DFT results

Task: estimate the harmonic transition-state theory on r²SCAN+rVV10//rev-vdW-DF2 result for H loss from adsorbed MoO(NH)(OH) to give MoO<sub>2</sub>(NH)* and H* on β-Mo<sub>2</sub>N(001) with Mo/N termination (remark: the same calculation in rev-vdW-DF2 missed its lab check on barriers; the program warned about an electronic state).
Answer: log10 k<sub>fwd</sub> (s⁻¹) at 200 °C 5.9, log10 k<sub>fwd</sub> (s⁻¹) at 300 °C 7.1, log10 k<sub>fwd</sub> (s⁻¹) at 400 °C 8.1 and log10(k<sub>rev</sub>/s⁻¹) at 300 °C, per site at unit coverages 0.8